Computed values

Mg4Rh7As6 (space group Im-3m) was studied in r2SCAN, where its optical reflectivity R at 450 nm equals 52 %, its optical reflectivity R at 550 nm equals 48 %, its optical reflectivity R at 633 nm equals 59 % and its optical reflectivity R at 650 nm equals 59 %.

IrSn2 (space group Fm-3m) was studied in r2SCAN, where its optical reflectivity R at 450 nm equals 39 %, its optical reflectivity R at 550 nm equals 45 %, its optical reflectivity R at 633 nm equals 49 % and its optical reflectivity R at 650 nm equals 51 %.

Within r2SCAN, AgAu2Zn5 (space group I4/mmm) is found to have an optical reflectivity R at 450 nm of 69 %, an optical reflectivity R at 550 nm of 70 %, an optical reflectivity R at 633 nm of 72 % and an optical reflectivity R at 650 nm of 73 %.

LaRuAsN (space group P4/nmm) was studied in r2SCAN, where its optical reflectivity R at 450 nm equals 36 %, its optical reflectivity R at 550 nm equals 35 %, its optical reflectivity R at 633 nm equals 34 % and its optical reflectivity R at 650 nm equals 35 %.

Within r2SCAN, Mo5B3 (space group I4/mcm) is found to have an optical reflectivity R at 450 nm of 46 %, an optical reflectivity R at 550 nm of 53 %, an optical reflectivity R at 633 nm of 61 % and an optical reflectivity R at 650 nm of 63 %.

Zn2Ga6Al3 (space group R-3m) was studied in r2SCAN, where its optical reflectivity R at 450 nm equals 90 %, its optical reflectivity R at 550 nm equals 90 %, its optical reflectivity R at 633 nm equals 91 % and its optical reflectivity R at 650 nm equals 91 %.

V4AuZnC2 (space group P-6m2) was studied in r2SCAN, where its optical reflectivity R at 450 nm equals 55 %, its optical reflectivity R at 550 nm equals 59 %, its optical reflectivity R at 633 nm equals 58 % and its optical reflectivity R at 650 nm equals 57 %.

Within r2SCAN+rVV10, La2SbSe5 (space group Pbam) is found to have an optical reflectivity R at 450 nm of 35 %, an optical reflectivity R at 550 nm of 40 %, an optical reflectivity R at 633 nm of 38 % and an optical reflectivity R at 650 nm of 37 %.

Sc3MgZr2 (space group P4/mmm) was studied in r2SCAN, where its optical reflectivity R at 450 nm equals 51 %, its optical reflectivity R at 550 nm equals 55 %, its optical reflectivity R at 633 nm equals 57 % and its optical reflectivity R at 650 nm equals 57 %.

Ca2AuZn4Si3 (space group P-4m2) was studied in r2SCAN, where its optical reflectivity R at 450 nm equals 53 %, its optical reflectivity R at 550 nm equals 46 %, its optical reflectivity R at 633 nm equals 43 % and its optical reflectivity R at 650 nm equals 43 %.

Within r2SCAN, La2Pd4Ga3Bi (space group P-4m2) is found to have an optical reflectivity R at 450 nm of 40 %, an optical reflectivity R at 550 nm of 59 %, an optical reflectivity R at 633 nm of 64 % and an optical reflectivity R at 650 nm of 64 %.

Within r2SCAN, LaAu2In3 (space group C2/m) is found to have an optical reflectivity R at 450 nm of 61 %, an optical reflectivity R at 550 nm of 65 %, an optical reflectivity R at 633 nm of 67 % and an optical reflectivity R at 650 nm of 67 %.

Within r2SCAN, Y6BiAs2S3 (space group C2/m) is found to have an optical reflectivity R at 450 nm of 29 %, an optical reflectivity R at 550 nm of 24 %, an optical reflectivity R at 633 nm of 20 % and an optical reflectivity R at 650 nm of 20 %.

Within r2SCAN, CaMgCuAl (space group C2/m) is found to have an optical reflectivity R at 450 nm of 69 %, an optical reflectivity R at 550 nm of 70 %, an optical reflectivity R at 633 nm of 71 % and an optical reflectivity R at 650 nm of 71 %.

Ta5Mo (space group C2/m) was studied in r2SCAN, where its optical reflectivity R at 450 nm equals 49 %, its optical reflectivity R at 550 nm equals 46 %, its optical reflectivity R at 633 nm equals 49 % and its optical reflectivity R at 650 nm equals 51 %.

Ba2Pd3SnSb4 (space group P-4m2) was studied in r2SCAN+rVV10, where its optical reflectivity R at 450 nm equals 43 %, its optical reflectivity R at 550 nm equals 45 %, its optical reflectivity R at 633 nm equals 48 % and its optical reflectivity R at 650 nm equals 48 %.